Simulation summary

Q: What does PET-OMat-S (machine-learned potential) give for Ta₃AgAu₂Zn₆ (Cmmm)?
A: The lowest zone-center optical phonon frequency (negative if imaginary) is 38.13 cm^-1.

Q: What does DFT (r2SCAN) give for LaOs₂In₂B (P4/mmm)?
A: The V/N is 18.8 Å³/atom.

Q: What does hybrid DFT (HSE06) give for Sc₄In₃Se (Cmmm) (same cell size and shape as Sc₄In₃Te)?
A: The near-Fermi-level density of states (DOS, window half-width ≈ 0.2 eV) is 0.559 states/eV per atom.

Task: estimate the DFT (PBEsol) result for BeAg₂SiTe₄ (I-42m).
Answer: V/N 27.3 Å³/atom

Task: estimate the DFT (r2SCAN) result for FeCo₁₀Ni (Pmm2).
Answer: near-Fermi-level density of states (DOS, window half-width ≈ 0.4 eV) 0.794 states/eV per atom, spin polarization around the Fermi energy -66.25 % and highest spin moment of any atom 2.744 Bohr magnetons

Task: estimate the rVV10 result for ordered ReS₀.₅Se₀.₅Te (R3m).
Answer: near-Fermi-level density of states (DOS, window half-width ≈ 0.2 eV) 0.926 states/eV per atom

Task: estimate the PBEsol+D3 result for carbon dioxide (P4₂/mnm) (external pressure of 1 GPa).
Answer: computed VBM–CBM gap 6.56 eV

Q: What does DFT (r2SCAN) give for NbWB₂ (Amm2)?
A: The D_calc is 11.43 g/cc, the average nearest-neighbor distance is 2.115 Å, the lattice parameter a is 3.124 Å, the unit cell dimension b is 3.230 Å, the unit-cell parameter c is 8.589 Å and the average W-site bond length (7 nearest neighbors) is 2.389 Å.